* amorphous Ga2O3, Ga atom (bonded to 5 O; to 4 O without the defect; 3.92 Å from the defect) at interstitial H (charge -1; as H on metal; nearest metals Ga at 1.6 Å, Ga at 1.9 Å, Ga at 2.8 Å, Ga at 2.9 Å and Ga at 2.9 Å): LAK on r²SCAN geometries (remark: such values missed their lab check; a learned potential made the glass; usually not the lowest form at this charge) ⁷¹Ga quadrupole coupling C_Q (eQV_zz/h) -10.7 MHz
* amorphous InGaZnO4, Ga atom (bonded to 5 O; to 6 O without the defect; 2.49 Å from the defect) at an O vacancy holding one H (charge +1; as H on metal; the missing O was bonded to 1 In, 2 Ga and 1 Zn; nearest metals Ga at 1.9 Å, Zn at 2.1 Å, In at 2.3 Å, Ga at 2.5 Å and Ga at 2.9 Å): LAK on r²SCAN geometries (remark: such values missed their lab check; a learned potential made the glass) ⁷¹Ga quadrupole coupling C_Q (eQV_zz/h) 19.0 MHz
* amorphous InGaZnO_x (In/Ga/Zn molar ratio 2/1/1), Ga atom (neighbours O at 1.87, 1.87 and 1.89 Å; H at 1.54 Å; nearest metal In at 3.00 Å; 1.54 Å from the defect) at interstitial H (charge -1; as H on metal; nearest metals Ga at 1.5 Å, In at 2.3 Å, In at 2.9 Å, In at 3.1 Å and In at 3.3 Å): LAK on r²SCAN geometries (remark: such values missed their lab check; a learned potential made the glass; usually not the lowest form at this charge; includes a lasting rearrangement of the glass; the sign means little, as η is near 1) ⁷¹Ga quadrupole coupling C_Q (eQV_zz/h) 29.0 MHz, asymmetry η_Q of the quadrupole coupling tensor 0.97
* amorphous InGaZnO_x (In/Ga/Zn molar ratio 2/3/1), Ga atom (bonded to 4 O at 1.82 to 1.91 Å), defect-free, melt-quenched sample 2: HSE06 on r²SCAN geometries (remark: such values missed their lab check; a learned potential made the glass) ⁷¹Ga quadrupole coupling C_Q (eQV_zz/h) -19.3 MHz
* amorphous Ga-Zn oxide (Ga:Zn = 5:1), Ga atom (neighbours O at 1.83, 1.85, 1.88 and 2.03 Å; nearest metal Ga at 3.01 Å; 2.77 Å from the defect) at an O vacancy (charge +2; the missing O was bonded to 3 Ga and 1 Zn; nearest metals Ga at 2.1 Å, Ga at 2.3 Å, Ga at 2.8 Å, Zn at 2.9 Å and Ga at 3.1 Å): DFT-r2SCAN (remark: such values missed their lab check; a learned potential made the glass; includes a lasting rearrangement of the glass) ⁷¹Ga quadrupole coupling C_Q (eQV_zz/h) 30.2 MHz, asymmetry η_Q of the quadrupole coupling tensor 0.24
* amorphous indium-gallium oxide (1:1 In:Ga), Ga atom (bonded to 6 O; 3.25 Å from the defect) at an O vacancy holding two H (charge 0; as two H on metals; the missing O was bonded to 1 In and 2 Ga; nearest metals Ga at 1.8 Å, In at 2.1 Å, Ga at 2.9 Å, Ga at 3.0 Å and Ga at 3.3 Å): HSE06 on r²SCAN geometries (remark: such values missed their lab check; a learned potential made the glass; includes a lasting rearrangement of the glass) ⁷¹Ga quadrupole coupling C_Q (eQV_zz/h) -12.3 MHz
* amorphous In-Ga-Zn oxide (In:Ga:Zn = 1:1:2), Ga atom (neighbours O at 1.80, 1.81, 1.86 and 1.94 Å; nearest metal Zn at 3.16 Å; 2.41 Å from the defect) at interstitial H (charge +1; as a hydroxyl; nearest metals Ga at 2.4 Å, Zn at 2.5 Å, Zn at 2.6 Å, Zn at 2.8 Å and Ga at 2.9 Å): LAK on r²SCAN geometries (remark: such values missed their lab check; a learned potential made the glass) ⁷¹Ga quadrupole coupling C_Q (eQV_zz/h) -22.4 MHz, asymmetry η_Q of the quadrupole coupling tensor 0.72
* amorphous indium-gallium oxide (2:1 In:Ga), Ga atom (bonded to 6 O; 3.96 Å from the defect) at interstitial H (charge -1; as H on metal; nearest metals In at 1.8 Å, In at 2.2 Å, Ga at 2.3 Å, In at 2.6 Å and Ga at 3.5 Å): HSE06 on r²SCAN geometries (remark: such values missed their lab check; a learned potential made the glass; usually not the lowest form at this charge) ⁷¹Ga quadrupole coupling C_Q (eQV_zz/h) -17.5 MHz
* amorphous In-Ga-Zn oxide (In:Ga:Zn = 1:1:4), Ga atom (bonded to 4 O; 3.35 Å from the defect) at an O vacancy holding one H (charge +1; as H on metal; the missing O was bonded to 4 Zn; nearest metals Zn at 1.9 Å, Zn at 2.1 Å, Zn at 2.4 Å, Zn at 2.8 Å and Zn at 2.9 Å): LAK on r²SCAN geometries (remark: such values missed their lab check; a learned potential made the glass) ⁷¹Ga quadrupole coupling C_Q (eQV_zz/h) 15.0 MHz
* amorphous InGaZnO_x (In/Ga/Zn molar ratio 3/1/2), Ga atom (with a share of the trapped electrons; neighbours O at 1.86, 1.87 and 1.90 Å; nearest metal In at 2.57 Å; 1.85 Å from the defect) at an O vacancy holding one H (charge -1; as H on metal; the missing O was bonded to 2 In, 1 Ga and 1 Zn; nearest metals Ga at 1.9 Å, Zn at 1.9 Å, In at 2.1 Å, In at 2.3 Å and In at 3.7 Å): HSE06 on r²SCAN geometries (remark: such values missed their lab check; a learned potential made the glass; metals trap two of the electrons, and in HSE06 such forms are almost never as stable as charge +1) ⁷¹Ga quadrupole coupling C_Q (eQV_zz/h) -13.2 MHz, asymmetry η_Q of the quadrupole coupling tensor 0.77
* amorphous InGaZnO_x (In/Ga/Zn molar ratio 2/2/1), Ga atom (bonded to 4 O; 2.63 Å from the defect) at interstitial H (charge -1; as a hydroxyl; nearest metals Ga at 2.6 Å, In at 2.6 Å, Ga at 2.6 Å, In at 2.7 Å and Ga at 3.1 Å): LAK on r²SCAN geometries (remark: such values missed their lab check; a learned potential made the glass; it may ionize in a larger cell; metals trap two of the electrons, and in HSE06 such forms are almost never as stable as charge +1) ⁷¹Ga quadrupole coupling C_Q (eQV_zz/h) -11.0 MHz
* amorphous InGaZnO_x (In/Ga/Zn molar ratio 1/4/1), Ga atom (bonded to 5 O; 3.83 Å from the defect) at interstitial H (charge -1; as a hydroxyl; nearest metals Ga at 2.4 Å, In at 2.4 Å, Ga at 2.6 Å, Ga at 2.7 Å and Ga at 3.3 Å): HSE06 on r²SCAN geometries (remark: such values missed their lab check; a learned potential made the glass; metals trap two of the electrons, and in HSE06 such forms are almost never as stable as charge +1; includes a lasting rearrangement of the glass) ⁷¹Ga quadrupole coupling C_Q (eQV_zz/h) 23.8 MHz
* amorphous InGaZnO_x (In/Ga/Zn molar ratio 2/1/2), Ga atom (bonded to 5 O; 3.35 Å from the defect) at an O vacancy (charge 0; the missing O was bonded to 1 In and 2 Ga; nearest metals Ga at 1.2 Å, In at 1.9 Å, Ga at 2.1 Å, Ga at 3.3 Å and Zn at 3.4 Å): LAK on r²SCAN geometries (remark: such values missed their lab check; a learned potential made the glass; it may ionize in a larger cell; the sign means little, as η is near 1) ⁷¹Ga quadrupole coupling C_Q (eQV_zz/h) -14.9 MHz
* amorphous In-Ga oxide (In:Ga = 3:1), Ga atom (bonded to 4 O; 3.26 Å from the defect) at interstitial H (charge +1; as a hydroxyl; nearest metals In at 2.5 Å, In at 2.7 Å, In at 2.7 Å, In at 2.9 Å and In at 3.2 Å): DFT-r2SCAN (remark: such values missed their lab check; a learned potential made the glass) ⁷¹Ga quadrupole coupling C_Q (eQV_zz/h) 18.8 MHz, asymmetry η_Q of the quadrupole coupling tensor 0.84
* amorphous InGaZnO_x (In/Ga/Zn molar ratio 1/2/1), Ga atom (bonded to 5 O; to 4 O without the defect; 1.94 Å from the defect) at an O vacancy (charge +2; the missing O was bonded to 1 In and 2 Ga; nearest metals In at 1.8 Å, Ga at 1.9 Å, Ga at 2.2 Å, Ga at 3.5 Å and Zn at 3.7 Å): DFT-r2SCAN (remark: such values missed their lab check; a learned potential made the glass; includes a lasting rearrangement of the glass) ⁷¹Ga quadrupole coupling C_Q (eQV_zz/h) 19.6 MHz, asymmetry η_Q of the quadrupole coupling tensor 0.30
* amorphous InGaZnO_x (In/Ga/Zn molar ratio 4/2/3), Ga atom (neighbours O at 1.89, 1.91, 1.93, 1.98 and 2.08 Å; nearest metal Zn at 2.85 Å; 3.33 Å from the defect) at interstitial H (charge +1; as a hydroxyl; nearest metals Ga at 2.4 Å, Zn at 2.5 Å, In at 2.5 Å, Zn at 2.7 Å and In at 2.7 Å): LAK on r²SCAN geometries (remark: such values missed their lab check; a learned potential made the glass) ⁷¹Ga quadrupole coupling C_Q (eQV_zz/h) -15.2 MHz, asymmetry η_Q of the quadrupole coupling tensor 0.61
* amorphous indium-gallium oxide (1:5 In:Ga), Ga atom (bonded to 4 O at 1.84 to 1.90 Å), defect-free, melt-quenched sample 1: HSE06 on r²SCAN geometries (remark: such values missed their lab check; a learned potential made the glass) ⁷¹Ga quadrupole coupling C_Q (eQV_zz/h) 21.2 MHz
* amorphous InGaZnO_x (In/Ga/Zn molar ratio 1/3/2), Ga atom (bonded to 4 O; 3.61 Å from the defect) at an O vacancy (charge +2; the missing O was bonded to 2 In, 1 Ga and 1 Zn; nearest metals In at 2.1 Å, Ga at 2.2 Å, Zn at 2.5 Å, Zn at 3.6 Å and In at 3.6 Å): HSE06 on r²SCAN geometries (remark: such values missed their lab check; a learned potential made the glass) ⁷¹Ga quadrupole coupling C_Q (eQV_zz/h) 9.9 MHz
* amorphous InGaZnO_x (In/Ga/Zn molar ratio 2/1/3), Ga atom (bonded to 5 O; to 4 O without the defect; 3.98 Å from the defect) at an O vacancy (charge +2; the missing O was bonded to 1 In and 2 Zn; nearest metals Zn at 2.2 Å, Zn at 2.3 Å, In at 2.4 Å, Zn at 3.1 Å and In at 3.1 Å): DFT-r2SCAN (remark: such values missed their lab check; a learned potential made the glass) ⁷¹Ga quadrupole coupling C_Q (eQV_zz/h) 14.4 MHz, asymmetry η_Q of the quadrupole coupling tensor 0.67
* amorphous InGaZnO_x (In/Ga/Zn molar ratio 1/3/6), Ga atom (bonded to 4 O at 1.81 to 1.92 Å) (the higher in coupling of 2 such), defect-free, melt-quenched sample 4: LAK on r²SCAN geometries (remark: such values missed their lab check; a learned potential made the glass; the sign means little, as η is near 1) ⁷¹Ga quadrupole coupling C_Q (eQV_zz/h) 18.7 MHz
* amorphous Ga-Zn oxide (Ga:Zn = 1:1), Ga atom (bonded to 4 O; 2.54 Å from the defect) at interstitial H (charge +1; as a hydroxyl; nearest metals Ga at 2.4 Å, Ga at 2.5 Å, Ga at 2.5 Å, Zn at 2.6 Å and Zn at 2.7 Å): HSE06 on r²SCAN geometries (remark: such values missed their lab check; a learned potential made the glass) ⁷¹Ga quadrupole coupling C_Q (eQV_zz/h) 13.6 MHz
* amorphous InGaZnO_x (In/Ga/Zn molar ratio 3/2/1), Ga atom (bonded to 4 O; 2.98 Å from the defect) at interstitial H (charge -1; as a hydroxyl; nearest metals Zn at 2.5 Å, Ga at 2.5 Å, In at 2.7 Å, In at 2.8 Å and Ga at 3.0 Å): HSE06 on r²SCAN geometries (remark: such values missed their lab check; a learned potential made the glass; metals trap two of the electrons, and in HSE06 such forms are almost never as stable as charge +1) ⁷¹Ga quadrupole coupling C_Q (eQV_zz/h) -15.2 MHz
* amorphous InGaZnO_x (In/Ga/Zn molar ratio 5/1/3), Ga atom (bonded to 4 O at 1.83 to 1.88 Å), defect-free, melt-quenched sample 3: HSE06 on r²SCAN geometries (remark: such values missed their lab check; a learned potential made the glass) ⁷¹Ga quadrupole coupling C_Q (eQV_zz/h) 6.5 MHz